Simulation summary

SOGGA gives In substituting for Sn (site 5 of 5) in Sn5Ge11 [Pm] (1 in 10) (remark: doubtful: it includes the strain energy of another functional's geometry) a substitution energy of 0.2 eV.